{"formula": "amorphous InGaZnO4 (cooled at 270 K/ps)", "case": "O atom (neighbours Ga at 1.89 Å (which has 4 O), Zn at 2.06 Å (4 O), In at 2.27 Å (4 O), In at 2.45 Å (5 O); 2.45 Å from the defect) at an O vacancy (charge +1; the missing O was bonded to 3 In and 1 Ga; nearest metals In at 1.5 Å, In at 2.1 Å, In at 2.4 Å, Ga at 2.8 Å and In at 3.6 Å)", "xc": "r2SCAN meta-GGA", "remark": "not checked against measurements; a learned potential made the glass; this form is never the stable one in HSE06", "¹⁷O a_iso [MHz]": -57.1, "smallest-magnitude principal value of the ¹⁷O hyperfine tensor [MHz]": -50.7, "¹⁷O HFC tensor principal value of intermediate magnitude [MHz]": -50.8, "largest-magnitude principal component of the oxygen-17 hyperfine interaction [MHz]": -69.9}